Computed values

[DFT (r2SCAN)] Ca2LaPO6 (space group P21/c): hole conductivity effective mass (directional harmonic mean) = 2.152 m0
[DFT-PBEsol] natrochalcite-type RbH3Cu2S2O10, with the lattice vectors of KH3Cu2S2O10: hole conductivity effective mass (directional harmonic mean) = 3.583 m0, largest on-site spin moment = 0.651 μB
[DFT (r2SCAN)] AuBGeS4 (space group I-4): hole conductivity effective mass (directional harmonic mean) = 1.299 m0, VRH shear modulus G = 12.42 GPa, Hill-averaged Young's modulus = 34.99 GPa, second-order elastic constant C11 = 90.50 GPa, second-order elastic constant C12 = 36.19 GPa
[AM05] LiCu3ZrTe4 (space group P-43m): hole conductivity effective mass (directional harmonic mean) = 0.428 m0, VRH shear modulus G = 13.29 GPa, Hill-averaged Young's modulus = 35.81 GPa, second-order elastic constant C11 = 60.18 GPa, second-order elastic constant C12 = 28.35 GPa